According to DFT-r2SCAN, Cr2Ca3Si4O14 (space group C2/c, no. 15) has a modulus of rigidity of 53 GPa and a Young modulus of 137 GPa.
At the DFT-r2SCAN level, TaTiSi (space group Fmmm, no. 69) shows a median-to-maximum ratio of the plasma frequencies along the three principal axes of 0.60, an integrated solar absorptance A_sol of an optically flat surface of 44 %, a visible light transmission (VLT) at 200 nm film thickness of 0.00 %, a localized surface plasmon resonance quality factor −ε1/ε2 at 555 nm of 0.00, a reflectance at 555 nm of 53 % and a difference in reflectivity between polarization directions at a wavelength of 555 nm of 11 points.
According to DFT-r2SCAN, PtRb2S2 (space group Immm, no. 71) has a high-frequency dielectric constant ε∞ (r2SCAN) of 4.97.
According to DFT-r2SCAN, Ag2LiGe (space group Fm-3m, no. 225) has a magnetic moment of 0.0 μB/atom.
According to DFT-r2SCAN, Na3MoO3F3 (space group R3) has a crystallographic density Dx of 3.42 g/cm^3, an energy above the convex hull of competing phases of -22 meV per atom and an E_coh per atom of 4.64 eV per atom.
According to Ziman's formula (on r2SCAN's electron-phonon coupling, with PBEsol's spin-orbit correction), Ta3Te2 (space group I4/mmm, no. 139) has a (1/ρ)(dρ/dT) of the phonon-limited resistivity at room temperature in r2SCAN with any SOC correction of 0.349 % per K.
At the HSE06, on the structure from r2SCAN+rVV10 level, As2TeS2 (space group R-3m, no. 166) shows a HSE06 electronic dielectric constant of 25.47.
At the HSE06+D3 level, ordered Bi2Te2.5S0.5 (space group Cm, no. 8) shows a magnetic moment of 0.0 μB/atom.
According to r2SCAN, with independent particles, SnAu3 (space group I4/mmm, no. 139) has a thin-film extinction coefficient (k) at λ = 193 nm of 1.74 and a n (film, λ = 193 nm) of 1.34.
At the DD-RSH-CAM with spin-orbit coupling level, MoN2 (space group P-6m2) shows a calculated bandgap energy of 1.1 eV.
At the DFT-r2SCAN level, Cu2GeTeSe2 (space group Imm2, no. 44) shows an average C_abs/V of a small sphere in water (λ = 400–700 nm) of 10.0 μm² per μm³.
According to r2SCAN+rVV10, Ba2TeO5(10-1) (space group C2/c, no. 15) has a surface energy γ of 0.8 J m⁻².
At the DFT-r2SCAN level, Y2CaTe4 (space group P2/m, no. 10) shows a high-frequency dielectric constant ε∞ (r2SCAN) of 7.14.
At the Boltzmann equation in PET-MAD, on a structure that the potential relaxed and DFT didn't level, GaSiO3 (space group P-31m, no. 162) (temperature: 300, grain: 20) shows a mean phonon thermal conductivity κph at room temperature and 20 nm grain size from the Boltzmann transport equation with a machine-learned interatomic potential of 5.54 W m-1 K-1.
At the linear response in PBEsol, with spin-orbit coupling level, CuIr3 (space group Pm-3m, no. 221) shows an electron-phonon coupling constant λ including spin-orbit coupling of 1.12.
At the DFT-r2SCAN level, a (311) slab of strontium bismuth titanate (SrBi4Ti4O15) (space group Cmcm, no. 63) (remark: perhaps lowered by a distortion) shows a surface energy γ of 0.9 J m⁻².